First-principles data

lonsdaleite (C) [P63/mmc], neutral H interstitial, 72-atom cell
functional: r2SCAN
max. displacement of host atoms: 0.340 Å

RuTaN [P4/nmm], (100) surface, d_slab = 6.0 Å
functional: PBEsol
remark: doubtful: it includes the strain energy of another functional's geometry
surface energy σ: 3.11 J/m2

wurtzite ZnTe [P63mc], (10-10) surface, 7.4 Å film
functional: HSE06@PBE
conduction band minimum below the vacuum level: 3.04 eV
lab value: ZnTe (F-43m): electron affinity 3.5 eV (approximate value)

MoWN2 [Pmm2], neutral Mo-on-W antisite, 32-site supercell, all Δμ = 0 relative to the elemental phases
functional: r2SCAN
remark: doubtful: it includes the strain energy of another functional's geometry
formation energy: -0.51 eV

ZnCdP2S6 [C2]
functional: PBE+D3(BJ)
cell volume per atom: 20.4 Å³ per atom

Sn2GaAgO6 [R3], neutral interstitial Sn, 40-atom host supercell
functional: PBE
max. displacement of host atoms: 1.800 Å

P2-type CoNaO2, Zn atom occupying a Co lattice site, 1 of 8 replaced
functional: AM05
remark: doubtful: it includes the strain energy of another functional's geometry
substitution energy: -0.42 eV

AlInSb2 [P3m1], Se atom occupying a Sb lattice site (site 3 of 6), 1 of 18 replaced
functional: PBEsol
remark: doubtful
substitution energy: -0.29 eV